Calculated properties

formula; symmetry; system; theory; remark; result
HfSiO4; I41/amd; vacancy of O next to a vacancy of O, charge -3, spin 1/2, about C1 symmetry, nucleus: O with 1 Si at 1.62 Å and 2 Hf at 2.09 to 2.26 Å, 2.26 Å from the atom with the most spin; HSE06 hybrid DFT; -; "smallest-magnitude principal value of the ¹⁷O hyperfine tensor -3.32 MHz; ¹⁷O principal hyperfine coupling constant (middle by magnitude) -3.71 MHz; largest-magnitude principal value of the ¹⁷O hyperfine tensor -16.4 MHz; core contribution to the ¹⁷O Fermi contact term 2.82 MHz"
NiSi; No. 62; MnP-type structure, axes b < a < c, in shear on (010) along [001], other stresses relaxed; r2SCAN meta-GGA; -; "relative change in shear-plane spacing at 1.4% shear strain 0.0 %; relative change in shear-plane spacing at 3.5% shear strain 0.2 %; relative change in shear-plane spacing at 7% shear strain 0.7 %; relative change in shear-plane spacing at 8.8% shear strain 1.0 %; relative change in shear-plane spacing at 10.5% shear strain 1.3 %; relative change in shear-plane spacing at 11.2% shear strain 1.4 %"
β-Si3N4; No. 176; nearest-neighbor Ti_Si–V_N pair, charge -3, spin 1, on the N site with 3 Si at a mean 1.74 Å, about Cs symmetry, nucleus: Ti with 3 N at 2.02 to 2.11 Å and 2 Si at 2.48 Å, part of the defect and with the most spin; HSE06 hybrid DFT; "not checked against measurements; the ground state is unsure"; "⁴⁷Ti quadrupolar coupling constant 42.1 MHz; η 0.71"
a-HfO2 (6.7 OH/nm²); -; "reaction O-H* + Hf(NEtMe)4 → O-Hf(NEtMe)3* + HNEtMe (Hf(NEtMe)4 = tetrakis(ethylmethylamido)hafnium) at a full inhibitor layer of butylphosphonic acid (bound by BuPO3H2 + OH* → PC4H10O3* + H2O; 3.3 per nm²), 1.19 nm² cell, gas at 10 Pa"; transition-state theory on rev-vdW-DF2//r2SCAN+rVV10; "not checked against measurements; a structure isn't fully relaxed; from a constrained structure, not a true saddle; one patch of a glass that a learned potential made; other bonds change too; with estimated vibrations"; decadic logarithm of the rate coefficient in s⁻¹ for reaction out of the adsorbed state at 250 °C -34.9
gaseous SnO⁺; -; doublet, cation of: tin monoxide; ωB97X-D3(BJ); -; "Hirshfeld partial charge on tin 1.15 e; Hirshfeld partial charge on oxygen -0.15 e; spin population (Hirshfeld) of the tin atom 0.05; spin population (Hirshfeld) of the oxygen atom 0.95"
a-InGaZnO (In:Ga:Zn = 1:1:2); -; "O atom (bonded to 2 In and 1 Zn; 3.61 Å from the defect) at an O vacancy (charge +2; the missing O was bonded to 1 Ga and 2 Zn; nearest metals Zn at 1.9 Å, Zn at 2.1 Å, Ga at 2.6 Å, Ga at 3.1 Å and Zn at 3.2 Å)"; r2SCAN meta-GGA; "not checked against measurements; a learned potential made the glass; without the cell's charged background, about 0.2 eV higher per unit of positive charge; with the core hole its sign may differ"; "O 1s binding energy shift without final-state effects, relative to the O average in the defect-free film -0.50 eV; initial-state oxygen 1s core-electron binding energy minus that of the same atom without the defect -0.04 eV"
amorphous SiOCN with 11 at.% H (Si40O40N18C10H14 model); -; reaction Si-N + H2O → Si-OH + H-N of one molecule with one Si-N bond, at one 1.73 Å bond picked for a low transition state, with the attacked Si bonded to 2 O, 1 N and 1 C, and the leaving N to 3 Si at angles of 107° and 135° to the bond; r2SCAN+rVV10; "the glass is a bond-switching model; the attacked bond doesn't fully break"; ZPE(products) − ZPE(free reactant molecule) − ZPE(empty glass) 0.15 eV
SrHfO3 (perovskite, 8 f.u.) with Al-for-Hf substitution (×2) and O vacancy (×1); -; lowest arrangement found, stress-free, space group Amm2, pseudocubic axes a ≤ b ≤ c, single domain at 0 K and fixed strain; DFT (PBEsol); the same calculation in r2SCAN+rVV10 missed its lab check; "directionally averaged static relative permittivity εr 27.7; total (electronic + ionic) dielectric constant along a 26.1; static dielectric constant along b 26.1; static dielectric constant along c 31.1"
solid Hf(C5H5)(NMe2)2Cl; -; molecular crystal, space group P21/c, 4 formula units per primitive cell, hypothetical packing copied from the Ti analogue; r2SCAN+rVV10//rev-vdW-DF2; the same calculation in rev-vdW-DF2 missed its lab check on differences between like compounds; "electronic energy change on sublimation (no vibrational terms) 98.6 kJ/mol; ΔH_sub(298 K) estimated as ΔE_static − 2RT 93.6 kJ/mol"
SiH3CH3 adsorbed on Si-terminated MnP-type RhSi(011) (axes b < a < c); -; -; rev-vdW-DF2; this method missed its lab check; "adsorption energy E_ads (negative = bound) -0.50 eV; ΔE_form with CH4, SiH4 and H2 gases as the energy reference -0.25 eV"
bare α-Al2O3(0001); -; "surface O atom (bonded to 3 Al, and to Si of the adsorbate; 0.2 Å below the adsorbate-free surface's top heavy atom) beside reacted SiH2Cl2 (split into SiH2 (on O) and 2 × Cl (on Al)), coverage 0.73 per nm²"; PBEsol ΔSCF on r2SCAN+rVV10 geometries; "its lab check passed, but had no case like this; other products may be lower"; "EB(O 1s) (adsorbate-free surface E_vac = 0, calibrated to one experimental line) 536.30 eV; ΔBE(O 1s) vs. the substrate peak 0.84 eV"
dissociation of adsorbed HCHO into adsorbed CH2 and O on Ru(0001) at an EtCp precoverage of 1.9 nm⁻²; -; 1.59 nm² cell; optB88-vdW//rev-vdW-DF2; "the same calculation in rev-vdW-DF2 missed its lab check on clean surfaces' barriers; the clean surface's cell may differ in width"; coverage-induced shift of the transition-state energy from its clean-surface value, both relative to the gas phase 0.10 eV